{"compound": "Cl-terminated Si₀.₅Ge₀.₅(100)-(2×1) (one Cl per dimer atom)", "system": "C atom (in CH3; bonded to 3 H, and to Ge of the surface) of reacted GaMe3 (split into C2H6ClGa (with Cl from the slab, on Cl) and CH3 (on Ge)), coverage 0.82 per nm²", "method": "r²SCAN ΔSCF on r²SCAN+rVV10 geometries", "remark": "its lab check passed, but had no case like this; one random arrangement of the alloy; other products may be lower", "core-level C 1s binding energy (from the vacuum level of the adsorbate-free surface, calibrated to one measured line) [eV]": 289.40}
{"compound": "hydrogen-passivated (2×1) reconstruction of the germanium (001) surface, outside the reaction site", "system": "reaction GeH3SiH3(g) → GeH3* + SiH3* (dissociative adsorption) at the two atoms of one dimer (bare Ge and bare Ge), 2.56 nm² cell", "method": "transition-state theory on HSE06-D3(BJ)//r²SCAN+rVV10 with a ωB97M-V cluster correction", "remark": "r2SCAN+rVV10 missed its lab check on barriers", "log10 of the rate of crossing the barrier in s⁻¹ (from the gas at 1 Torr, per free site, 300 °C)": 1.7, "log10 of the rate of crossing the barrier in s⁻¹ (from the gas at 1 Torr, per free site, 400 °C)": 1.6, "log10 of the rate of crossing the barrier in s⁻¹ (from the gas at 1 Torr, per free site, 500 °C)": 1.6, "log10 of the rate constant of crossing the barrier in s⁻¹ (from the adsorbed state, 300 °C)": 7.5, "log10 of the rate constant of crossing the barrier in s⁻¹ (from the adsorbed state, 400 °C)": 8.2, "log10 of the rate constant of crossing the barrier in s⁻¹ (from the adsorbed state, 500 °C)": 8.7}
{"compound": "monoclinic ZrO₂", "system": "chlorine–vacancy defect pair (Cl_O–V_O), charge +2, spin 1/2, on the O site with 3 Zr at a mean 2.09 Å and the O site with 3 Zr at a mean 2.09 Å, about C1 symmetry, nucleus: Zr with 6 O at 2.03 to 2.28 Å, 3.48 Å from the atom with the most spin", "method": "HSE06", "remark": "hardly checked against measurements for such a metal; much of the isotropic part may be the PAW potential's error; the isotropic part is numerically unsure by about 3 MHz; the orbital term is left out, and may be large; the isotropic part lacks core polarization", "isotropic ⁹¹Zr hyperfine coupling a [MHz]": -54.2}
{"compound": "third transition state in the aqueous oxidation of the Ge-Si bond of Ge(OH)3-SiH3 (a cluster model of SiGe) by H2O2 with HF", "system": "3 further explicit waters, etchant at 1 mol/L, its parts already together, multistep oxidation; at this point: 2 H transfers", "method": "ωB97M-V/SMD//B3LYP-D4", "intrinsic atomic orbital charge on the central Ge [e]": 0.80, "intrinsic atomic orbital charge on the leaving Si [e]": 1.07}
{"compound": "Si(001)/SiO₂ interface", "system": "Si dangling bond (backed by three Si, a centre of the Pb family) with added H near the interface, 1.0 Å into the Si from interface 1", "method": "HSE06", "remark": "one site in one model", "net spin moment (charge state 0) [μB]": 0.00}
{"compound": "bare InP (110) substrate", "system": "surface In atom (bonded to 3 P, and to O of the adsorbate; 0.5 Å below the adsorbate-free surface's top heavy atom) beside intact adsorbed H2O, coverage 0.68 per nm²", "method": "r²SCAN ΔSCF on r²SCAN+rVV10 geometries", "remark": "its lab check passed, but had no case like this", "core-level In 3d5/2 binding-energy shift (relative to the substrate's own line) [eV]": 0.14, "initial-state part of the In 3d5/2 shift (relative to the substrate's own line) [eV]": -0.14, "final-state (screening) part of the In 3d5/2 shift (relative to the substrate's own line) [eV]": 0.28}
{"compound": "the aqueous cleavage of the Si-O bond of Si-OH at a corner of the cube Si8O12, whose other corners bear H (a cluster model of SiO2) by acid hydrolysis with H3O⁺", "system": "3 further explicit waters, etchant at 1 mol/L, associative path", "method": "PBE0-D3(BJ)/SMD//B3LYP-D4", "remark": "this method missed its lab check; probably too high, as the hydronium must stay beside the bond", "Gibbs energy barrier at 25 °C (largest rise from the reactants or any minimum reached first) [kJ/mol]": 94.5, "log10 of the Eyring rate per bond in s⁻¹ (25 °C, 1 mol/L of etchant)": -3.8}
{"compound": "wet-etch step in which HF in water breaks the Zr-O bond of the ZrO₂ cluster model Zr(OH)₃-OZr(OH)₃", "system": "1 further explicit water, etchant at 1 mol/L, a path on which the metal first binds the new group", "method": "B3LYP-D4/C-PCM", "remark": "this method missed its lab check; rough, as its top isn't a saddle; the metal has fewer neighbors than in many solids, so may react far more easily than its film; the metal may hold too few waters; ωB97M-V's barriers on metals are below measured ones; forms with a further bridge, which can be much lower, were left out", "Gibbs energy rise at 25 °C (between the two points that set ωB97M-V's barrier) [kJ/mol]": 50.7}
{"compound": "pristine W(110)", "system": "band of the symmetric W-O stretch of O bonded to C and two W (mixed with the Mo-C stretch of C bonded to Mo and O; 2 modes per cell) at the reacting site after the step Mo(CO)6 → Mo(CO)5* + CO*, 1.1 nm² cell", "method": "r²SCAN+rVV10", "remark": "not checked against measurements; the product may have lower forms", "infrared intensity (per cell, field normal to the surface) [km/mol]": 3.0}
{"compound": "amorphous Ga-Zn oxide (Ga:Zn = 2:1)", "system": "O atom (neighbours Ga at 1.91 Å (which has 4 O), Ga at 1.97 Å (4 O), Ga at 2.09 Å (5 O), Zn at 2.25 Å (4 O); 2.0 Å from the defect) at an O vacancy (charge +2; the missing O was bonded to 2 Ga and 1 Zn; nearest metals Zn at 1.9 Å, Ga at 1.9 Å, Ga at 3.0 Å, Zn at 3.3 Å and Ga at 3.5 Å), 1 eV broadening, energy scale calibrated to ZnO's measured peak", "method": "LAK with a full core hole on r²SCAN geometries", "remark": "such values missed their lab check; a learned potential made the glass", "onset of the O K-edge absorption (where the cross-section reaches 0.25 Mb) [eV]": 531.95, "centroid of the O K-edge absorption (over 528 to 548 eV) [eV]": 538.47, "peak energy of the O K-edge absorption (1st of 2 peaks) [eV]": 534.0, "peak energy of the O K-edge absorption (2nd of 2 peaks) [eV]": 537.5}
{"compound": "H-terminated 4H-SiC(0001̄) (one H per top C) with 9.2 H per nm² replaced by Br", "system": "reaction H(surface) + 1/2 Br2(g) → Br(surface) + 1/2 H2(g), 0.98 nm² cell", "method": "RPBE//r²SCAN+rVV10", "remark": "r2SCAN+rVV10 missed its lab check on metals; a rebuilt layer, which a real surface needn't reach; on the hexagonally stacked one of this polytype's two terraces", "mean reaction energy (from zero up to this coverage) [eV]": 1.26}
{"compound": "α-cristobalite SiO₂(101) surface with 4.9 single silanol groups per nm²", "system": "band of the O-H stretch of weakly hydrogen-bonded OH bonded to Si (one mode per cell) at the reacting site after the step O-SiMe3* + GaMe3 → O-GaMe2* + SiMe4 (earlier: SiMe3(NMe2) binds at O-H and loses NMe2 as HNMe2), 1.6 nm² cell", "method": "rev-vdW-DF2", "remark": "not checked against measurements; the product may have lower forms", "infrared intensity (per cell, field normal to the surface) [km/mol]": 9.0}